Relaxed structures from a DFT study of these cases, among others:
- the reaction HBr(g) → HBr(surface, split or whole) on initially bare monoclinic HfO2(-111), after adsorbing 0.8 HBr per nm²
- the reaction HBr(g) → HBr(surface, split or whole) on initially bare monoclinic HfO2(-111), after adsorbing 1.5 HBr per nm²
- the removal of one surface atom as H2O(g) on initially bare monoclinic HfO2(-111), after adsorbing 1.5 HBr per nm²
- the reaction HBr(g) → HBr(surface, split or whole) on initially bare monoclinic HfO2(-111), after adsorbing 3.1 HBr per nm²
- the removal of one surface atom as H2O(g) on initially bare monoclinic HfO2(-111), after adsorbing 3.1 HBr per nm²
- the reaction HBr(g) → HBr(surface, split or whole) on initially bare monoclinic HfO2(-111), after adsorbing 5.3 HBr per nm²
- the removal of one surface atom as HfBr4(g) on initially bare monoclinic HfO2(-111), after adsorbing 5.3 HBr per nm²
- the removal of one surface atom as H2O(g) on initially bare monoclinic HfO2(-111), after adsorbing 5.3 HBr per nm²

They can include metastable forms and reference structures, such as a clean host or a free molecule. Learned potentials proposed many of the starting structures, and made any amorphous part.

The starting surface (36 Hf and 72 O atoms), relaxed in r2SCAN+rVV10 with the first 36 atoms held:
108
Lattice="11.8704 0 0 -4.9449 11.0328 0 0 0 28" pbc="T T F"
O 7.925 3.174 2
O 2.319 6.852 2
O -3.286 10.529 2
O 10.59 0.415 2.448
O 4.985 4.093 2.448
O -0.62 7.771 2.448
O 4.385 0.5 2.553
O -1.22 4.177 2.553
O 5.045 7.855 2.553
O 8.164 0.628 2.949
Hf 9.442 2.306 2.904
O 2.559 4.306 2.949
Hf 3.837 5.984 2.904
O -3.046 7.983 2.949
Hf -1.768 9.662 2.904
O 1.771 1.988 3.136
O 8.036 5.665 3.136
O 2.431 9.343 3.136
Hf 3.791 2.556 3.16
Hf -1.815 6.234 3.16
Hf 4.451 9.911 3.16
Hf 6.25 0.095 3.445
Hf 0.579 0.316 3.425
Hf 0.645 3.773 3.445
Hf 6.844 3.994 3.425
Hf 6.91 7.45 3.445
Hf 1.239 7.671 3.425
O 5.826 2.099 3.943
O 0.221 5.776 3.943
O 6.486 9.454 3.943
O -0.571 2.208 4.154
O 5.695 5.886 4.154
O 0.089 9.564 4.154
O 8.513 3.061 4.492
O 2.908 6.738 4.492
O -2.697 10.416 4.492
O 3.737 2.895 5.13
O -1.867 6.573 5.13
O 4.398 10.251 5.13
O 6.636 0.181 5.497
O 1.031 3.859 5.497
O 7.296 7.536 5.497
O 0.225 0.263 5.734
O 6.49 3.94 5.734
O 0.886 7.618 5.734
Hf 5.485 2.024 6.033
Hf -0.12 5.702 6.033
Hf 6.146 9.379 6.033
O 4.214 0.43 6.196
O -1.391 4.108 6.196
O 4.875 7.786 6.197
Hf -0.288 2.239 6.275
Hf 5.978 5.917 6.275
Hf 0.373 9.594 6.275
Hf 8.539 3.54 6.5
Hf 2.934 7.218 6.5
Hf -2.671 10.895 6.5
O 9.642 1.671 6.579
O 4.037 5.349 6.579
O -1.568 9.027 6.579
Hf 8.371 0.078 6.742
Hf 2.766 3.755 6.742
Hf -2.839 7.433 6.742
O 1.761 1.839 7.041
O 8.026 5.517 7.041
O 2.422 9.194 7.04
O 7.22 1.921 7.277
O 1.615 5.598 7.277
O -3.99 9.276 7.277
O 4.514 2.884 7.644
O -1.091 6.561 7.644
O 5.174 10.239 7.644
O -0.259 2.722 8.282
O 6.005 6.399 8.282
O 0.4 10.077 8.282
O 8.823 3.571 8.621
O 3.218 7.248 8.621
O -2.387 10.926 8.621
O 8.031 0.004 8.831
O 2.426 3.681 8.831
O -3.179 7.359 8.832
Hf 1.408 1.786 9.349
Hf 7.607 2.007 9.329
Hf 7.673 5.464 9.349
Hf 2.002 5.684 9.329
Hf 2.068 9.141 9.349
Hf -3.604 9.362 9.329
O 0.215 0.115 9.635
Hf 4.461 3.224 9.615
O 6.48 3.792 9.635
Hf -1.144 6.902 9.615
O 0.875 7.47 9.633
Hf 5.121 10.579 9.615
O 5.694 1.475 9.83
O 0.088 5.152 9.828
O 6.354 8.83 9.831
Hf -1.19 3.474 9.871
Hf 5.075 7.152 9.871
Hf -0.53 10.829 9.871
O 9.472 1.602 10.223
O 3.867 5.28 10.222
O -1.738 8.957 10.222
O 3.267 1.686 10.326
O -2.338 5.364 10.326
O 3.927 9.042 10.327
O 0.327 2.604 10.774
O 6.592 6.282 10.775
O 0.989 9.961 10.774

The surface at one coverage (1 Br, 1 H, 36 Hf and 72 O atoms), relaxed in r2SCAN+rVV10 with the first 36 atoms held:
110
Lattice="11.8704 0 0 -4.9449 11.0328 0 0 0 28" pbc="T T F"
O 7.925 3.174 2
O 2.319 6.852 2
O -3.286 10.529 2
O 10.59 0.415 2.448
O 4.985 4.093 2.448
O -0.62 7.771 2.448
O 4.385 0.5 2.553
O -1.22 4.177 2.553
O 5.045 7.855 2.553
O 8.164 0.628 2.949
Hf 9.442 2.306 2.904
O 2.559 4.306 2.949
Hf 3.837 5.984 2.904
O -3.046 7.983 2.949
Hf -1.768 9.662 2.904
O 1.771 1.988 3.136
O 8.036 5.665 3.136
O 2.431 9.343 3.136
Hf 3.791 2.556 3.16
Hf -1.815 6.234 3.16
Hf 4.451 9.911 3.16
Hf 6.25 0.095 3.445
Hf 0.579 0.316 3.425
Hf 0.645 3.773 3.445
Hf 6.844 3.994 3.425
Hf 6.91 7.45 3.445
Hf 1.239 7.671 3.425
O 5.826 2.099 3.943
O 0.221 5.776 3.943
O 6.486 9.454 3.943
O -0.571 2.208 4.154
O 5.695 5.886 4.154
O 0.089 9.564 4.154
O 8.513 3.061 4.492
O 2.908 6.738 4.492
O -2.697 10.416 4.492
O 3.734 2.906 5.134
O -1.863 6.591 5.121
O 4.398 10.252 5.128
O 6.64 0.176 5.499
O 1.038 3.855 5.498
O 7.295 7.542 5.496
O 0.229 0.268 5.728
O 6.491 3.948 5.737
O 0.889 7.626 5.735
Hf 5.482 2.033 6.027
Hf -0.104 5.698 6.039
Hf 6.144 9.377 6.031
O 4.213 0.429 6.18
O -1.39 4.107 6.164
O 4.869 7.786 6.194
Hf -0.283 2.248 6.271
Hf 5.979 5.931 6.29
Hf 0.369 9.6 6.281
Hf 8.542 3.552 6.497
Hf 2.927 7.181 6.494
Hf -2.675 10.905 6.488
O 9.647 1.677 6.577
O 4.048 5.348 6.584
O -1.556 9.031 6.606
Hf 8.381 0.1 6.727
Hf -2.84 7.433 6.728
Hf 2.755 3.774 6.77
O 8.024 5.526 7.042
O 1.763 1.843 7.051
O 2.437 9.181 7.051
O 7.223 1.927 7.27
O 1.625 5.603 7.279
O -3.985 9.289 7.276
O 4.506 2.869 7.642
O -1.146 6.508 7.611
O 5.184 10.25 7.632
O -0.258 2.758 8.271
O 6.034 6.457 8.295
O 0.459 10.161 8.292
O 8.846 3.57 8.606
O 3.242 7.263 8.637
O -2.341 10.928 8.603
O 8.036 0.002 8.812
O -3.155 7.383 8.835
O 2.411 3.707 8.862
Hf 2.176 9.073 9.212
Hf 1.403 1.833 9.348
Hf 7.624 1.998 9.323
Hf 7.682 5.47 9.346
O 0.807 7.556 9.303
Hf -3.598 9.367 9.328
Hf 2.035 5.719 9.457
O 0.247 0.139 9.582
Hf 4.499 3.221 9.6
O 6.515 3.774 9.607
Hf -1.13 6.914 9.563
Hf 5.155 10.612 9.596
O 0.087 5.196 9.803
Hf -0.597 10.866 9.8
O 5.735 1.425 9.889
Hf -1.192 3.516 9.857
Hf 5.088 7.143 9.926
O 6.393 8.856 9.883
O 4.056 5.199 10.034
O 9.488 1.605 10.207
O -1.701 9.012 10.232
O 3.278 1.665 10.3
O -2.334 5.367 10.31
O 3.968 9.089 10.259
O 0.323 2.634 10.768
O 6.632 6.284 10.789
O 1.012 9.898 10.843
H 0.94 9.244 11.549
Br 2.316 6.819 11.921

The surface at one coverage (2 Br, 2 H, 36 Hf and 72 O atoms), relaxed in r2SCAN+rVV10 with the first 36 atoms held:
112
Lattice="11.8704 0 0 -4.9449 11.0328 0 0 0 28" pbc="T T F"
O 7.925 3.174 2
O 2.319 6.852 2
O -3.286 10.529 2
O 10.59 0.415 2.448
O 4.985 4.093 2.448
O -0.62 7.771 2.448
O 4.385 0.5 2.553
O -1.22 4.177 2.553
O 5.045 7.855 2.553
O 8.164 0.628 2.949
Hf 9.442 2.306 2.904
O 2.559 4.306 2.949
Hf 3.837 5.984 2.904
O -3.046 7.983 2.949
Hf -1.768 9.662 2.904
O 1.771 1.988 3.136
O 8.036 5.665 3.136
O 2.431 9.343 3.136
Hf 3.791 2.556 3.16
Hf -1.815 6.234 3.16
Hf 4.451 9.911 3.16
Hf 6.25 0.095 3.445
Hf 0.579 0.316 3.425
Hf 0.645 3.773 3.445
Hf 6.844 3.994 3.425
Hf 6.91 7.45 3.445
Hf 1.239 7.671 3.425
O 5.826 2.099 3.943
O 0.221 5.776 3.943
O 6.486 9.454 3.943
O -0.571 2.208 4.154
O 5.695 5.886 4.154
O 0.089 9.564 4.154
O 8.513 3.061 4.492
O 2.908 6.738 4.492
O -2.697 10.416 4.492
O 3.74 2.902 5.119
O -1.869 6.585 5.132
O 4.394 10.273 5.123
O 6.638 0.173 5.5
O 1.032 3.858 5.497
O 7.306 7.534 5.498
O 0.226 0.273 5.734
O 6.493 3.948 5.735
O 0.898 7.637 5.727
Hf 5.503 2.02 6.037
Hf -0.126 5.709 6.021
Hf 6.156 9.382 6.032
O 4.875 7.783 6.144
O 4.214 0.425 6.193
O -1.393 4.111 6.196
Hf -0.293 2.26 6.299
Hf 5.995 5.926 6.28
Hf 0.364 9.613 6.289
Hf 8.523 3.535 6.509
Hf 2.946 7.218 6.47
Hf -2.685 10.865 6.481
O 9.662 1.677 6.599
O 4.052 5.357 6.602
O -1.56 9.034 6.579
Hf 8.368 0.114 6.745
Hf 2.774 3.774 6.712
Hf -2.852 7.454 6.769
O 1.767 1.829 7.047
O 8.045 5.52 7.054
O 2.421 9.196 7.06
O 7.236 1.928 7.277
O 1.622 5.621 7.264
O -3.976 9.286 7.279
O 4.468 2.842 7.6
O -1.063 6.588 7.625
O 5.107 10.173 7.604
O -0.195 2.825 8.317
O 6.05 6.51 8.259
O 0.445 10.115 8.329
O 8.885 3.568 8.631
O 3.237 7.28 8.589
O -2.321 10.946 8.619
O 2.438 3.696 8.8
O 8.016 0.017 8.859
O -3.178 7.395 8.854
Hf 1.488 1.738 9.205
Hf 2.18 9.094 9.222
O 0.204 0.16 9.257
O 6.444 3.836 9.271
Hf 7.692 5.474 9.349
Hf 2.025 5.678 9.316
Hf 7.645 2.03 9.449
Hf 4.501 3.275 9.545
Hf -3.557 9.385 9.45
Hf 5.169 10.586 9.544
Hf -1.072 6.921 9.576
O 0.964 7.489 9.706
O 5.72 1.481 9.863
Hf -1.283 3.514 9.863
O 0.155 5.117 9.884
Hf 5.113 7.181 9.863
O 6.399 8.865 9.891
Hf -0.6 10.892 9.856
O 9.709 1.517 9.997
O -1.507 8.902 10.037
O 3.302 1.742 10.218
O 3.895 5.301 10.176
O -2.273 5.416 10.234
O 3.931 9.026 10.302
O 6.585 6.253 10.765
O 0.38 2.554 10.854
O 1.053 9.982 10.879
H 0.333 1.934 11.591
H 0.889 9.349 11.585
Br 8.147 3.163 11.866
Br -3.145 10.556 11.898

The surface at one coverage (2 Br, 2 H, 36 Hf and 72 O atoms), relaxed in r2SCAN+rVV10 with the first 36 atoms held:
112
Lattice="11.8704 0 0 -4.9449 11.0328 0 0 0 28" pbc="T T F"
O 7.925 3.174 2
O 2.319 6.852 2
O -3.286 10.529 2
O 10.59 0.415 2.448
O 4.985 4.093 2.448
O -0.62 7.771 2.448
O 4.385 0.5 2.553
O -1.22 4.177 2.553
O 5.045 7.855 2.553
O 8.164 0.628 2.949
Hf 9.442 2.306 2.904
O 2.559 4.306 2.949
Hf 3.837 5.984 2.904
O -3.046 7.983 2.949
Hf -1.768 9.662 2.904
O 1.771 1.988 3.136
O 8.036 5.665 3.136
O 2.431 9.343 3.136
Hf 3.791 2.556 3.16
Hf -1.815 6.234 3.16
Hf 4.451 9.911 3.16
Hf 6.25 0.095 3.445
Hf 0.579 0.316 3.425
Hf 0.645 3.773 3.445
Hf 6.844 3.994 3.425
Hf 6.91 7.45 3.445
Hf 1.239 7.671 3.425
O 5.826 2.099 3.943
O 0.221 5.776 3.943
O 6.486 9.454 3.943
O -0.571 2.208 4.154
O 5.695 5.886 4.154
O 0.089 9.564 4.154
O 8.513 3.061 4.492
O 2.908 6.738 4.492
O -2.697 10.416 4.492
O 3.733 2.903 5.13
O -1.869 6.597 5.124
O 4.402 10.267 5.119
O 6.637 0.18 5.498
O 1.04 3.849 5.5
O 7.3 7.538 5.497
O 0.233 0.274 5.73
O 6.495 3.953 5.729
O 0.889 7.632 5.737
Hf 5.482 2.03 6.022
Hf -0.109 5.707 6.032
Hf 6.159 9.373 6.037
O 4.211 0.428 6.193
O -1.389 4.105 6.157
O 4.87 7.786 6.167
Hf -0.286 2.251 6.276
Hf 5.982 5.938 6.288
Hf 0.371 9.611 6.297
Hf 8.537 3.561 6.485
Hf 2.929 7.195 6.491
Hf -2.68 10.864 6.484
O 9.659 1.68 6.598
O 4.051 5.356 6.577
O -1.548 9.03 6.604
Hf 8.381 0.1 6.713
Hf 2.764 3.797 6.754
Hf -2.853 7.45 6.755
O 1.782 1.827 7.058
O 8.022 5.527 7.051
O 2.432 9.192 7.052
O 7.229 1.94 7.268
O 1.629 5.607 7.27
O -3.975 9.291 7.281
O 4.521 2.889 7.623
O -1.153 6.5 7.607
O 5.132 10.201 7.6
O -0.2 2.815 8.285
O 6.029 6.483 8.288
O 0.473 10.186 8.317
O 8.892 3.567 8.586
O 3.264 7.269 8.62
O -2.328 10.945 8.629
O 8.058 0.022 8.814
O 2.409 3.699 8.839
O -3.175 7.402 8.861
Hf 1.518 1.745 9.207
Hf 2.176 9.071 9.212
O 0.182 0.204 9.277
Hf 7.634 1.999 9.321
Hf 7.672 5.517 9.349
O 0.849 7.515 9.271
Hf 2.047 5.709 9.443
Hf -1.101 6.913 9.548
Hf -3.572 9.396 9.453
Hf 5.161 10.619 9.547
Hf 4.537 3.25 9.573
O 6.551 3.791 9.57
Hf -1.252 3.541 9.79
O 5.774 1.437 9.922
O 0.119 5.144 9.854
Hf 5.072 7.178 9.918
O 6.381 8.894 9.855
Hf -0.586 10.857 9.862
O 4.066 5.205 10.007
O -1.513 8.9 10.037
O 3.329 1.72 10.225
O 9.525 1.652 10.217
O 3.966 9.096 10.246
O -2.328 5.347 10.285
O 0.361 2.57 10.829
O 6.623 6.314 10.786
O 1.051 9.894 10.859
H 0.31 1.952 11.57
H 0.993 9.256 11.582
Br 2.374 6.823 11.905
Br -3.191 10.545 11.902

The surface at one coverage (4 Br, 4 H, 36 Hf and 72 O atoms), relaxed in r2SCAN+rVV10 with the first 36 atoms held:
116
Lattice="11.8704 0 0 -4.9449 11.0328 0 0 0 28" pbc="T T F"
O 7.925 3.174 2
O 2.319 6.852 2
O -3.286 10.529 2
O 10.59 0.415 2.448
O 4.985 4.093 2.448
O -0.62 7.771 2.448
O 4.385 0.5 2.553
O -1.22 4.177 2.553
O 5.045 7.855 2.553
O 8.164 0.628 2.949
Hf 9.442 2.306 2.904
O 2.559 4.306 2.949
Hf 3.837 5.984 2.904
O -3.046 7.983 2.949
Hf -1.768 9.662 2.904
O 1.771 1.988 3.136
O 8.036 5.665 3.136
O 2.431 9.343 3.136
Hf 3.791 2.556 3.16
Hf -1.815 6.234 3.16
Hf 4.451 9.911 3.16
Hf 6.25 0.095 3.445
Hf 0.579 0.316 3.425
Hf 0.645 3.773 3.445
Hf 6.844 3.994 3.425
Hf 6.91 7.45 3.445
Hf 1.239 7.671 3.425
O 5.826 2.099 3.943
O 0.221 5.776 3.943
O 6.486 9.454 3.943
O -0.571 2.208 4.154
O 5.695 5.886 4.154
O 0.089 9.564 4.154
O 8.513 3.061 4.492
O 2.908 6.738 4.492
O -2.697 10.416 4.492
O 3.733 2.909 5.117
O -1.871 6.598 5.127
O 4.397 10.266 5.123
O 6.639 0.165 5.501
O 1.029 3.855 5.496
O 7.309 7.53 5.502
O 0.228 0.274 5.731
O 6.499 3.956 5.73
O 0.895 7.644 5.731
Hf 5.496 2.027 6.028
Hf 6.157 9.374 6.032
Hf -0.125 5.717 6.051
O 4.22 0.425 6.202
O -1.395 4.103 6.181
O 4.873 7.78 6.167
Hf -0.285 2.263 6.282
Hf 5.989 5.939 6.28
Hf 0.37 9.618 6.308
Hf 8.53 3.513 6.481
Hf 2.926 7.185 6.471
Hf -2.687 10.879 6.473
O 9.664 1.673 6.586
O 4.063 5.359 6.584
O -1.551 9.05 6.593
Hf 8.374 0.115 6.739
Hf 2.755 3.801 6.729
Hf -2.818 7.462 6.77
O 1.765 1.846 7.04
O 8.05 5.508 7.056
O 2.438 9.182 7.06
O 7.237 1.925 7.262
O 1.634 5.623 7.264
O -3.968 9.292 7.278
O 4.456 2.852 7.575
O -1.114 6.548 7.621
O 5.123 10.185 7.603
O -0.202 2.819 8.303
O 6.093 6.532 8.287
O 0.474 10.137 8.377
O 8.887 3.558 8.605
O 3.286 7.262 8.608
O -2.344 10.991 8.6
O 8.031 0.018 8.846
O 2.422 3.718 8.826
O -3.184 7.38 8.873
Hf 1.485 1.759 9.196
O 6.48 3.837 9.233
Hf 7.785 5.405 9.197
Hf 2.202 9.062 9.168
O 0.198 0.166 9.268
Hf 7.639 2.017 9.445
O 0.907 7.521 9.377
Hf -3.573 9.39 9.432
Hf 4.524 3.268 9.506
Hf 2.036 5.69 9.463
Hf 5.177 10.6 9.544
Hf -1.09 6.944 9.646
O 5.713 1.472 9.811
Hf -1.259 3.519 9.844
O 0.133 5.118 9.843
Hf 5.042 7.189 9.824
Hf -0.665 10.937 9.839
O 6.405 8.829 9.902
O -1.536 8.963 9.945
O 9.687 1.536 10.033
O 4.121 5.244 9.976
O 3.289 1.756 10.219
O -2.308 5.35 10.203
O 3.965 9.03 10.236
O 0.379 2.564 10.848
O 6.659 6.226 10.836
H 0.356 1.974 11.611
H 6.613 5.618 11.585
Br 1.126 9.988 11.619
Br 7.938 3.128 11.904
O -0.708 7.149 11.856
Br -3.143 10.529 11.894
Br 2.379 6.392 12.059
H 0.186 6.826 12.116
H -0.704 8.093 12.079

The surface at one coverage (7 Br, 7 H, 36 Hf and 72 O atoms), relaxed in r2SCAN+rVV10 with the first 36 atoms held:
122
Lattice="11.8704 0 0 -4.9449 11.0328 0 0 0 28" pbc="T T F"
O 7.925 3.174 2
O 2.319 6.852 2
O -3.286 10.529 2
O 10.59 0.415 2.448
O 4.985 4.093 2.448
O -0.62 7.771 2.448
O 4.385 0.5 2.553
O -1.22 4.177 2.553
O 5.045 7.855 2.553
O 8.164 0.628 2.949
Hf 9.442 2.306 2.904
O 2.559 4.306 2.949
Hf 3.837 5.984 2.904
O -3.046 7.983 2.949
Hf -1.768 9.662 2.904
O 1.771 1.988 3.136
O 8.036 5.665 3.136
O 2.431 9.343 3.136
Hf 3.791 2.556 3.16
Hf -1.815 6.234 3.16
Hf 4.451 9.911 3.16
Hf 6.25 0.095 3.445
Hf 0.579 0.316 3.425
Hf 0.645 3.773 3.445
Hf 6.844 3.994 3.425
Hf 6.91 7.45 3.445
Hf 1.239 7.671 3.425
O 5.826 2.099 3.943
O 0.221 5.776 3.943
O 6.486 9.454 3.943
O -0.571 2.208 4.154
O 5.695 5.886 4.154
O 0.089 9.564 4.154
O 8.513 3.061 4.492
O 2.908 6.738 4.492
O -2.697 10.416 4.492
O 3.735 2.919 5.124
O -1.865 6.582 5.129
O 4.391 10.255 5.128
O 6.638 0.163 5.491
O 1.037 3.876 5.505
O 7.309 7.529 5.517
O 0.22 0.276 5.734
O 6.495 3.949 5.745
O 0.89 7.617 5.724
Hf 5.484 2.023 6.047
Hf -0.123 5.71 6.054
Hf 6.143 9.393 6.061
O 4.209 0.43 6.176
O -1.402 4.095 6.174
O 4.882 7.772 6.191
Hf -0.292 2.278 6.282
Hf 5.992 5.938 6.291
Hf 0.366 9.609 6.257
Hf 8.534 3.485 6.477
Hf 2.935 7.196 6.461
Hf -2.684 10.886 6.464
O 9.663 1.661 6.593
O 4.057 5.371 6.581
O -1.561 9.045 6.552
Hf 8.385 0.076 6.757
Hf 2.793 3.778 6.754
Hf -2.801 7.458 6.766
O 1.746 1.86 7.003
O 8.059 5.488 7.031
O 2.403 9.179 7.027
O 7.224 1.891 7.262
O 1.659 5.612 7.309
O -3.956 9.306 7.274
O 4.478 2.859 7.625
O -1.111 6.516 7.631
O 5.099 10.168 7.637
O -0.199 2.857 8.328
O 6.088 6.412 8.349
O 0.431 10.1 8.285
O 2.592 0.032 8.596
O 8.814 3.533 8.603
O 3.309 7.378 8.618
O 2.425 3.674 8.884
O -3.244 7.355 8.851
O 3.061 10.99 8.881
Hf 1.405 1.762 9.145
Hf 7.823 5.368 9.131
O 0.161 0.153 9.246
Hf 2.034 9.082 9.156
O 0.88 7.425 9.29
Hf 7.569 1.952 9.409
Hf 2.157 5.702 9.396
Hf -3.634 9.384 9.383
O 6.519 3.8 9.488
Hf 4.562 3.281 9.649
O 5.608 1.377 9.688
O 4.155 5.261 9.75
Hf -1.113 7.008 9.672
O -1.569 8.94 9.673
Hf 5.169 10.684 9.68
O 6.315 8.799 9.765
Hf -0.662 10.825 9.842
O 9.602 1.617 9.943
Hf 5.01 7.193 9.852
Hf -1.325 3.45 9.957
O -2.233 5.323 10.04
O 0.301 5.059 10.221
O 3.18 1.699 10.378
O 3.825 9.059 10.391
O 0.402 2.426 10.817
O 0.913 9.806 10.839
H 0.243 5.263 11.179
H 3.125 1.878 11.336
H 3.8 9.241 11.351
H 0.655 9.116 11.486
H 0.212 1.9 11.607
O 7.484 1.878 11.573
Br 6.846 6.262 11.554
Br -2.851 10.376 11.825
Br 2.812 6.689 11.86
H 6.667 2.217 12.011
H 8.272 2.189 12.085
Br -0.763 7.258 12.271
Br 5.419 10.718 12.325
Br 4.722 3.286 12.369
Br 9.963 3.547 12.551

The surface at one coverage (7 Br, 7 H, 36 Hf and 72 O atoms), relaxed in r2SCAN+rVV10 with the first 36 atoms held:
122
Lattice="11.8704 0 0 -4.9449 11.0328 0 0 0 28" pbc="T T F"
O 7.925 3.174 2
O 2.319 6.852 2
O -3.286 10.529 2
O 10.59 0.415 2.448
O 4.985 4.093 2.448
O -0.62 7.771 2.448
O 4.385 0.5 2.553
O -1.22 4.177 2.553
O 5.045 7.855 2.553
O 8.164 0.628 2.949
Hf 9.442 2.306 2.904
O 2.559 4.306 2.949
Hf 3.837 5.984 2.904
O -3.046 7.983 2.949
Hf -1.768 9.662 2.904
O 1.771 1.988 3.136
O 8.036 5.665 3.136
O 2.431 9.343 3.136
Hf 3.791 2.556 3.16
Hf -1.815 6.234 3.16
Hf 4.451 9.911 3.16
Hf 6.25 0.095 3.445
Hf 0.579 0.316 3.425
Hf 0.645 3.773 3.445
Hf 6.844 3.994 3.425
Hf 6.91 7.45 3.445
Hf 1.239 7.671 3.425
O 5.826 2.099 3.943
O 0.221 5.776 3.943
O 6.486 9.454 3.943
O -0.571 2.208 4.154
O 5.695 5.886 4.154
O 0.089 9.564 4.154
O 8.513 3.061 4.492
O 2.908 6.738 4.492
O -2.697 10.416 4.492
O 3.729 2.904 5.123
O -1.874 6.586 5.127
O 4.386 10.25 5.122
O 6.633 0.161 5.5
O 1.035 3.832 5.502
O 7.3 7.534 5.509
O 0.237 0.274 5.731
O 6.496 3.969 5.736
O 0.892 7.634 5.726
Hf -0.122 5.707 6.048
Hf 5.481 2.039 6.054
Hf 6.142 9.387 6.052
O 4.218 0.422 6.228
O -1.385 4.101 6.22
O 4.876 7.776 6.22
Hf -0.281 2.253 6.279
Hf 5.985 5.957 6.316
Hf 0.378 9.615 6.274
O 9.657 1.685 6.546
Hf 8.52 3.511 6.455
Hf 2.925 7.174 6.469
Hf -2.682 10.845 6.472
O 4.058 5.359 6.576
O -1.55 9.042 6.564
Hf 8.387 0.117 6.744
Hf 2.789 3.782 6.747
Hf -2.813 7.47 6.769
O 8.052 5.529 7.037
O 2.422 9.176 7.045
O 1.802 1.805 7.056
O 7.232 1.93 7.242
O 1.636 5.603 7.251
O -3.981 9.284 7.288
O 4.482 2.88 7.62
O -1.098 6.572 7.613
O 5.13 10.233 7.603
O -0.174 2.721 8.318
O 6.056 6.425 8.388
O 0.422 10.08 8.355
O 8.82 3.559 8.553
O 3.234 7.243 8.608
O -2.346 10.89 8.634
O 7.974 0.022 8.837
O 2.424 3.683 8.855
O -3.114 7.408 8.892
Hf 7.753 5.379 9.137
Hf 2.142 9.051 9.133
Hf 1.516 1.689 9.151
O 0.198 0.154 9.362
Hf 7.618 2.015 9.424
O 6.468 3.843 9.358
Hf 2.012 5.661 9.428
O 0.896 7.484 9.509
Hf -3.671 9.363 9.482
O 0.073 5.059 9.643
Hf 5.122 10.638 9.62
O 5.679 1.477 9.742
Hf 4.481 3.31 9.654
Hf -1.081 6.802 9.665
Hf -1.316 3.496 9.768
O 6.33 8.791 9.777
Hf -0.594 11.005 9.81
O 9.668 1.592 9.865
Hf 4.934 7.251 9.938
O -2.335 5.253 10.137
O 4.013 5.312 10.054
O 3.886 9.054 10.13
O 3.255 1.692 10.228
O -1.496 8.961 10.161
H -1.447 8.824 11.133
Br 6.985 6.256 11.515
Br 0.392 2.572 11.573
O 1.848 5.647 11.59
Br 1.126 10.03 11.584
O 4.911 3.464 11.846
O 5.304 10.589 11.853
Br 7.928 2.614 12.015
H 0.977 5.932 11.968
Br -3.373 10.143 12.05
H 5.808 3.131 12.099
H 4.898 4.393 12.125
H 2.552 6.134 12.09
H 4.956 9.762 12.243
H 6.207 10.708 12.208
Br -0.926 6.89 12.39
Br 4.119 7.464 12.63

The surface at one coverage (9 Br, 9 H, 36 Hf and 72 O atoms), relaxed in r2SCAN+rVV10 with the first 36 atoms held:
126
Lattice="11.8704 0 0 -4.9449 11.0328 0 0 0 28" pbc="T T F"
O 7.925 3.174 2
O 2.319 6.852 2
O -3.286 10.529 2
O 10.59 0.415 2.448
O 4.985 4.093 2.448
O -0.62 7.771 2.448
O 4.385 0.5 2.553
O -1.22 4.177 2.553
O 5.045 7.855 2.553
O 8.164 0.628 2.949
Hf 9.442 2.306 2.904
O 2.559 4.306 2.949
Hf 3.837 5.984 2.904
O -3.046 7.983 2.949
Hf -1.768 9.662 2.904
O 1.771 1.988 3.136
O 8.036 5.665 3.136
O 2.431 9.343 3.136
Hf 3.791 2.556 3.16
Hf -1.815 6.234 3.16
Hf 4.451 9.911 3.16
Hf 6.25 0.095 3.445
Hf 0.579 0.316 3.425
Hf 0.645 3.773 3.445
Hf 6.844 3.994 3.425
Hf 6.91 7.45 3.445
Hf 1.239 7.671 3.425
O 5.826 2.099 3.943
O 0.221 5.776 3.943
O 6.486 9.454 3.943
O -0.571 2.208 4.154
O 5.695 5.886 4.154
O 0.089 9.564 4.154
O 8.513 3.061 4.492
O 2.908 6.738 4.492
O -2.697 10.416 4.492
O 3.732 2.904 5.122
O -1.885 6.567 5.125
O 4.393 10.249 5.122
O 6.642 0.161 5.506
O 1.032 3.85 5.501
O 7.291 7.521 5.504
O 0.232 0.281 5.737
O 6.493 3.961 5.719
O 0.892 7.626 5.74
Hf 5.486 2.034 6.047
Hf -0.126 5.708 6.05
Hf 6.144 9.388 6.054
O 4.218 0.425 6.208
O -1.384 4.095 6.222
O 4.878 7.773 6.25
Hf -0.278 2.267 6.297
Hf 5.972 5.943 6.291
Hf 0.374 9.613 6.285
Hf 8.532 3.51 6.465
Hf 2.923 7.158 6.482
O -1.556 9.032 6.532
Hf -2.681 10.858 6.454
O 9.663 1.69 6.572
O 4.046 5.358 6.551
Hf 8.4 0.112 6.738
Hf 2.791 3.784 6.751
Hf -2.82 7.461 6.757
O 1.788 1.846 7.024
O 8.004 5.508 7.033
O 2.462 9.156 7.042
O 7.251 1.954 7.242
O 1.616 5.594 7.274
O -3.973 9.267 7.265
O 4.506 2.9 7.605
O -1.144 6.539 7.614
O 5.153 10.245 7.607
O 0.466 10.079 8.321
O -0.205 2.703 8.377
O 5.976 6.338 8.416
O -2.385 10.925 8.545
O 8.866 3.628 8.627
O 3.245 7.172 8.667
O 8.015 0.028 8.815
O 2.489 3.721 8.87
O -3.226 7.316 8.867
Hf 1.506 1.673 9.126
Hf 7.674 5.382 9.123
Hf 2.149 9.06 9.116
O 0.205 0.143 9.359
Hf 7.602 1.978 9.409
O 0.874 7.491 9.406
Hf -3.59 9.353 9.423
O 6.483 3.79 9.484
Hf 1.918 5.643 9.454
O 5.663 1.386 9.632
Hf -1.099 6.982 9.636
Hf 5.156 10.665 9.637
Hf 4.514 3.14 9.66
O 0.009 5.085 9.691
O -1.513 8.925 9.716
O 6.361 8.794 9.794
Hf -0.683 10.856 9.823
Hf -1.288 3.466 9.921
O 9.625 1.618 10.01
Hf 4.971 7.34 9.955
O 3.276 1.609 10.12
O 3.91 9.087 10.092
O 4.007 5.306 10.281
O 9.457 5.305 10.321
H 4.101 5.108 11.239
H 9.411 5.457 11.289
O 7.445 1.91 11.55
Br 0.712 2.57 11.492
Br 6.921 6.238 11.54
Br 1.129 9.923 11.534
O 1.772 5.818 11.611
Br -2.933 10.281 11.843
O 5.258 10.577 11.845
H 6.592 2.204 11.954
H 0.876 6.071 11.965
H 8.182 2.305 12.089
H 2.435 6.35 12.121
Br -0.981 7.077 12.323
H 4.925 9.762 12.273
Br 4.695 3.204 12.392
H 10.723 0.034 12.511
Br 4.108 7.563 12.623
Br 9.681 3.585 12.718
H 10.671 2.029 14.018
Br 11.273 0.869 14.66
